DFT results

crystal	case	method	remark	lg θ<sub>eq</sub> for molecular adsorption at 250 °C, with no reactions considered
amorphous Si<sub>3</sub>N<sub>4</sub> with 4.3 NH<sub>2</sub> and 4.3 NH per 100 Å² of surface	(cyclopentadienyl)tris(dimethylamido)hafnium adsorbed on a full inhibitor layer of benzenethiol (bound by PhSH + NH2* → C6H5S* + NH3; 3.4 per nm²), less one molecule per cell,, lateral cell area 1.16 nm², under 10 Pa of gas	transition-state theory on ωB97M-V//r2SCAN+rVV10	not checked against measurements; one patch of a glass that a learned potential made; the slab has a lower form; with estimated vibrations	-6.6
non-crystalline SiO<sub>2</sub> with 4.1 surface OH groups per square nanometer	(benzene)(1,3-cyclohexadiene)ruthenium adsorbed on a full inhibitor layer of acetic acid (bound by AcOH + OH* → C2H3O2* + H2O; 3.4 per nm²), lateral cell area 1.45 nm², under 10 Pa of gas	transition-state theory on rev-vdW-DF2//r2SCAN+rVV10	not checked against measurements; one patch of a glass that a learned potential made; the slab has a lower form; with estimated vibrations	-8.5